Simulation summary

Compound	Space group	System	Theory	Remark	Result
monoclinic Ti5HfC3	C2/m, #12	neutral Ti vacancy defect (VTi) (site 3 of 4), 36-atom cell	GGA-PBEsol	-	density of states within about 0.4 eV of the Fermi level 0.725 states/eV per atom
tetragonal Ni9Si2Sb	P4/mmm, #123	-	OFR2	doubtful: the average over energy may be far from the value at the Fermi level itself, and can even change the other way	density of states within about 0.4 eV of the Fermi level 0.614 states/eV per atom
NaCl-type ScSe	-	Cl incorporated on the Se sublattice (ClSe), 1 in 16	HSE	-	density of states within about 0.4 eV of the Fermi level 0.514 states/eV per atom
orthorhombic IrRu3W4	Fmm2, #42	-	r²SCAN	-	density of states within about 0.4 eV of the Fermi level 0.932 states/eV per atom; energy of mixing from WIr and WRu in the Pmma structure -2.884 meV/atom
LiCd3Ti4Al4Ga4	Fmm2	-	r²SCAN-L	-	density of states within about 0.4 eV of the Fermi level 0.369 states/eV per atom
rhombohedral Ag8LaTe6	R-3, #148	-	vdW-DF-C09	-	density of states within about 0.4 eV of the Fermi level 0.395 states/eV per atom
trigonal SnFe2Sr3O9	P-3, #147	-	GGA-PBEsol	-	density of states within about 0.4 eV of the Fermi level 0.252 states/eV per atom; spin polarisation near the Fermi level -20.27 %; largest spin moment on one atom 2.855 μB
monoclinic SnInAu	Cm, #8	-	optB88-vdW	-	density of states within about 0.4 eV of the Fermi level 0.384 states/eV per atom
monoclinic CoFe5	P2/m, #10	-	r²SCAN+rVV10	-	density of states within about 0.4 eV of the Fermi level 0.565 states/eV per atom; spin polarisation near the Fermi level -46.02 %; largest spin moment on one atom 2.860 μB
K2HfTaO6	Fm-3m	Ca substituting for K, 1 in 8	r²SCAN	-	density of states within about 0.4 eV of the Fermi level 0.415 states/eV per atom
D024 TiPt3	P63/mmc	Mo substituting for Ti (site 1 of 2), 1 in 8	r²SCAN	-	density of states within about 0.4 eV of the Fermi level 0.578 states/eV per atom
orthorhombic Cu2La2O5	Pbam, #55	Hf incorporated on the Cu sublattice (HfCu), 1 in 8	OFR2	-	density of states within about 0.4 eV of the Fermi level 0.208 states/eV per atom
monoclinic InAl7Ir2Ba2	P2/m, #10	-	GGA-PBEsol	doubtful	density of states within about 0.4 eV of the Fermi level 0.335 states/eV per atom
hexagonal Au2Nb	P6/mmm, #191	Ti incorporated on the Nb sublattice (TiNb), 1 in 9	r²SCAN+SOC	-	density of states within about 0.4 eV of the Fermi level 0.342 states/eV per atom
trigonal ZnCu2Sc3	P-3m1, #164	neutral antisite Zn on the Cu sublattice (ZnCu) (site 1 of 3), 36-atom cell	HISS	-	density of states within about 0.4 eV of the Fermi level 0.494 states/eV per atom
orthorhombic BiSr5As2	Fmmm, #69	Sb incorporated on the As sublattice (SbAs), 1 in 8	SOGGA11	-	density of states within about 0.4 eV of the Fermi level 0.302 states/eV per atom
GdSn3	P4/mmm	Sr substituting for Gd, 1 in 8	GGA-PBEsol	-	density of states within about 0.4 eV of the Fermi level 0.814 states/eV per atom; spin polarisation near the Fermi level -5.74 %; net spin moment of the cell 6.864 μB; largest spin moment on one atom 6.967 μB
cubic Ga2In	Fd-3m, #227	-	WC	doubtful	density of states within about 0.4 eV of the Fermi level 0.469 states/eV per atom
tetragonal GaNbZr	I4/mmm, #139	Zn incorporated on the Ga sublattice (ZnGa), 1 in 10	GGA-PBEsol	-	density of states within about 0.4 eV of the Fermi level 0.797 states/eV per atom
monoclinic Ga7Cu2Y3	C2/m, #12	Al incorporated on the Ga sublattice (AlGa) (7-fold site), 1 in 21	HSE	-	density of states within about 0.4 eV of the Fermi level 0.257 states/eV per atom
orthorhombic Pd15Nb2HfSi3	Cmmm, #65	-	HSE	-	density of states within about 0.4 eV of the Fermi level 0.448 states/eV per atom
orthorhombic Hf2TiWCrN5	Imm2, #44	-	v2-sregTM	-	density of states within about 0.4 eV of the Fermi level 0.409 states/eV per atom; spin polarisation near the Fermi level -11.74 %; largest spin moment on one atom 2.305 μB
Ti5TaAl6	Cmmm	neutral Ti vacancy (next to 8 Al and 4 Ti), 36-atom cell	GGA-PBEsol	-	density of states within about 0.4 eV of the Fermi level 0.812 states/eV per atom
orthorhombic Mn2MoB4	Immm, #71	neutral B vacancy defect (VB) (9-fold site), 35-atom cell	HSE	-	density of states within about 0.4 eV of the Fermi level 0.238 states/eV per atom; spin polarisation near the Fermi level 5.42 %; net spin moment of the cell 27.08 μB; largest spin moment on one atom 3.213 μB